First-principles data

bare Si$_{0.5}$Ge$_{0.5}$(100) in the p(2×2) buckled-dimer reconstruction, surface Si atom (bonded to Si and 2 Ge, and to C of the adsorbate; 0.5 Å below the adsorbate-free surface's top heavy atom) beside intact adsorbed RuCp2, adsorbed at an areal density of 0.82/nm²
functional: r²SCAN+rVV10
remark: one random arrangement of the alloy; partly dissociated, with a bond stretched by over 18%
r(Si-Si): 2.32 Å
length of the shortest silicon–germanium bond: 2.42 Å
maximum Si–Ge bond length: 2.46 Å
r(Si_surf–C_ads): 1.95 Å

clean C54-TiSi$_{2}$(001) slab, surface Si atom (bonded to Si and 3 Ti, and to N of the adsorbate; 0.1 Å above the adsorbate-free surface's top heavy atom) beside intact adsorbed SiH2(NHtBu)2, adsorbed at an areal density of 0.64/nm²
functional: r²SCAN+rVV10
remark: the thin slab distorts; the surface is metastable, as it has a lower form; at best metastable, as a reacted form is lower
r(Si-Si): 2.39 Å
length of the shortest silicon–titanium bond: 2.54 Å
maximum Si–Ti bond length: 2.72 Å
r(Si_surf–N_ads): 2.05 Å